First-principles data

Calculations on the tetragonal Ga1 In3 Sb4(101) surface (No. 121) (terminated by Sb over In, from the bulk band edges) with r2SCAN+rVV10 yield an ionization potential of 4.58 eV.
With r²SCAN, we obtain for the tetragonal Ga3 Ir1(001) surface (No. 136) (terminated by a half layer of Ga over IrGa, from the bulk band edges) an ionization potential of 4.08 eV.
Calculations on the rhombohedral Ba1 C2 Ce1 F1 O6(0001) surface (No. 166) (terminated by a half layer of Ba over F, from the bulk band edges) with r2SCAN+U yield an ionization potential of 2.35 eV.
With r²SCAN, we obtain for the triclinic Bi1 O7 Y3(010) surface (No. 2) (terminated by O over O and 2 O, from the bulk band edges) an ionization potential of 6.31 eV.
Calculations on the orthorhombic Ga2 In1 N3(110) surface (No. 36) (terminated by InGaN over N, from the bulk band edges) with HSE yield an ionization potential of 5.97 eV.
Calculations on the monoclinic Ba1 Ca1 Ge1 S4(10-1) surface (No. 11) (terminated by Ca over 3 S, from the bulk band edges) with r2SCAN+rVV10 yield an ionization potential of 4.82 eV.
Calculations on the (210) surface of Cd8Te7Se (F-43m) (ending in half a plane of Te over Cd, from the bulk band edges) with HSE yield an ionization potential of 6.23 eV.
With r²SCAN, we obtain for the monoclinic Hg1 Nd2 O4(311) surface (No. 12) (terminated by NdO over O, from the bulk band edges) (remark: 4f levels left out) an ionization potential of 5.18 eV.
With r²SCAN, we obtain for the hexagonal Be1 O1(10-11) surface (No. 176) (terminated by Be1 O1 over Be1 O1 and Be1 O1, from the bulk band edges) an ionization potential of 7.70 eV.
With r2SCAN+U, we obtain for the (01-12) surface of BaNi2(PO4)2 (R-3) (ending in O over Ni, from the bulk band edges) an ionization potential of 6.90 eV.
Calculations on the monoclinic Cu1 La1 Se1 Te1(011) surface (No. 14) (terminated by Cu over Te, from the bulk band edges) with r2SCAN+rVV10 yield an ionization potential of 4.48 eV.
With HSE, we obtain for the (101) surface of Gd3RuO7 (Cmcm) (ending in half a plane of O over O and O, from the bulk band edges) an ionization potential of 6.92 eV.
With r²SCAN, we obtain for the orthorhombic B1 Cl1 N2 Sr2(101) surface (No. 62) (terminated by Sr over N, Cl and B, from the bulk band edges) an ionization potential of 3.15 eV.
With HSE, we obtain for the spinel CoRh2S4(110) surface (terminated by CoRhS2 over S, from the bulk band edges) an ionization potential of 6.26 eV.
With HSE, we obtain for the (110) surface of In7GaO12 (C2/c) (ending in In over 3 O, from the bulk band edges) an ionization potential of 7.41 eV.
Calculations on the (114) surface of HfZrO4 (I41/a) (ending in 4 O over HfZr, from the bulk band edges) with HSE yield an ionization potential of 9.00 eV.
Calculations on the trigonal Mg2 O3 Zn1(10-12) surface (No. 164) (terminated by Mg2 O3 Zn1 over Mg2 O3 Zn1, from the bulk band edges) with HSE yield an ionization potential of 6.03 eV.
With r²SCAN, we obtain for the rhombohedral O6 Te1 Tl6(01-12) surface (No. 148) (terminated by TlO over Tl, from the bulk band edges) an ionization potential of 4.84 eV.
With HSE, we obtain for the triclinic Na2 O7 S2(010) surface (No. 2) (terminated by O over O and Na, from the bulk band edges) an ionization potential of 8.95 eV.
With HSE, we obtain for the (110) surface of In3AlSb4 (P-43m) (ending in In2Sb2 over InAlSb2, from the bulk band edges) an ionization potential of 4.91 eV.
With HSE, we obtain for the triclinic O5 S1 Te1(010) surface (No. 2) (terminated by a half layer of O over a half layer of O, a half layer of O and O, from the bulk band edges) an ionization potential of 9.28 eV.
With HSE, we obtain for the trigonal Ba1 O8 V2 Zn2(10-10) surface (No. 147) (terminated by a half layer of Ba over O, from the bulk band edges) an ionization potential of 7.54 eV.
Calculations on the tetragonal Be1 H4 O4 P2(001) surface (No. 92) (terminated by H over P, from the bulk band edges) with r2SCAN+rVV10 yield an ionization potential of 6.55 eV.
Calculations on the orthorhombic PbZrO3(001) surface (terminated by Pb2O2 over O, from the bulk band edges) with HSE yield an ionization potential of 5.52 eV.